Calculated properties

a-Al2O3 with a surface OH coverage of 7.2 per nm², reaction O-[C3H9Si]* + HfCl4 → O-HfCl3* + [C3H9Si]Cl at a full inhibitor layer of (dimethylamino)trimethylsilane (bound by SiMe3(NMe2) + H* → SiC3H9* + C2H7N; 2.7 per nm²), 1.11 nm² cell, gas at 10 Pa; transition-state theory on ωB97M-V//r2SCAN+rVV10 (remark: not checked against measurements; one patch of a glass that a learned potential made; the slab has a lower form; with estimated vibrations); common logarithm of the forward reaction rate coefficient (per second, from the adsorbed state) at 250 °C: 0.0
amorphous HfO2 with 6.7 OH per nm², reaction Hf(NMe2)4 → HfC8H24N4(H)* (in which the surface's O-H bond parts, with what it took from the surface in brackets; Hf(NMe2)4 = tetrakis(dimethylamido)hafnium) at a full inhibitor layer of ethanol (bound by EtOH + OH* → C2H5O* + H2O; 5.9 per nm²), less one molecule per cell,, 1.19 nm² cell, gas at 10 Pa; transition-state theory on ωB97M-V//r2SCAN+rVV10 (remark: not checked against measurements; one patch of a glass that a learned potential made; with estimated vibrations); common logarithm of the forward reaction rate coefficient (per second, from the adsorbed state) at 250 °C: 2.3
α-cristobalite SiO2(101) (Si-H coverage 4.9 nm⁻²), reaction Si-H* + Ru(tmm)(CO)3 → Si-Ru(CO)3(tmm·H)* (Ru(tmm)(CO)3 = tricarbonyl(trimethylenemethane)ruthenium), 1.63 nm² cell, gas at 10 Pa; transition-state theory on ωB97M-V//r2SCAN+rVV10 (remark: r2SCAN+rVV10 missed its lab check on sticking probabilities; with estimated vibrations); common logarithm of the forward reaction rate coefficient (per second, from the adsorbed state) at 250 °C: -12.4
amorphous Si3N4 with 4.3 NH2 and 4.3 NH per nm², reaction RuO4 → RuO4* (in which the surface's Si-N bond parts) at a full inhibitor layer of octylphosphonic acid (bound by OctPO3H2 + NH2* → PC8H18O3* + NH3; 4.3 per nm²), less one molecule per cell,, 1.16 nm² cell, gas at 10 Pa; transition-state theory on optB88-vdW//r2SCAN+rVV10 (remark: not checked against measurements; a structure isn't fully relaxed; from a constrained structure, not a true saddle; its edge-sharing tetrahedra may be unusually reactive; its electronic state is in doubt; one patch of a glass that a learned potential made; other bonds change too; the reference layer relaxed to a lower form; the slab has a lower form; with estimated vibrations); common logarithm of the forward reaction rate coefficient (per second, from the adsorbed state) at 250 °C: -42.1
bare ruthenium(0001), reaction [C3H7O]* + Hf(NMe2)4 → NMe2* + [C3H7O]Hf(NMe2)3 (Hf(NMe2)4 = tetrakis(dimethylamido)hafnium) at a full inhibitor layer of isopropanol (bound by iPrOH → C3H7O* + ½ H2; 3.8 per nm²), 1.57 nm² cell, gas at 10 Pa; transition-state theory on optB88-vdW//r2SCAN+rVV10 (remark: not checked against measurements; from a constrained structure, not a true saddle; the top may be a constrained point on the way into the layer; with estimated vibrations); common logarithm of the forward reaction rate coefficient (per second, from the adsorbed state) at 250 °C: -3.2
bare tungsten(110), reaction MoO2(acac)2 → MoO2(acac)* + acac* (MoO2(acac)2 = bis(acetylacetonato)dioxomolybdenum), 1.48 nm² cell, gas at 10 Pa; transition-state theory on rev-vdW-DF2//r2SCAN+rVV10 (remark: this method missed its lab check on sticking probabilities; a higher saddle may lie on the way; other bonds change too; the adsorbed molecule has a nearly broken bond; with estimated vibrations); common logarithm of the forward reaction rate coefficient (per second, from the adsorbed state) at 250 °C: 7.4